Calculated properties

transition-state theory on r2SCAN+rVV10 gives HfCl4 adsorbed on a full inhibitor layer of butylsilane (bound by SiH3(nBu) → SiC4H11* + ½ H2; 6.1 per nm²) on bare Cu(111) surface (surface cell area 1.48 nm², p = 10 Pa) (remark: not checked against measurements; with estimated vibrations) a log10(θ) at adsorption-desorption equilibrium for the intact molecule, 250 °C, reactions ignored of -10.5.